Computed values

Compound & Space group & Theory & Result & experiment \\
\hline
B2 CoFe & - & r²SCAN+SOC & mean density of states in a window of roughly ±0.2 eV centred on E$_{F}$ 0.364 states/eV per atom; largest local spin magnetic moment μ$_{spin}$ 3.041 μ_B; maximum absolute local orbital moment 0.061 μ_B & ordered moment = 2.9 μB (for Fe, ordered alloy, neutron diffraction and magnetometer) \\
Ni1 O6 Se1 Sr1 & P312 & HISS+SOC & theoretical electronic band gap 4.1 eV & - \\